Computed values

With DFT-r2SCAN, we obtain for interstitial hydrogen adjacent to a scandium-on-hafnium substitution in monoclinic HfZrO4 [Pc] (polar orthorhombic polymorph, Hf/Zr ordered in alternate (001) layers, net charge 0, local symmetry C1) a bond length H-O (at the defect) of 0.971 Å, a distance H···O (to the nearest acceptor that the defect's H faces) of 2.07 Å and a net spin moment of 0 μB.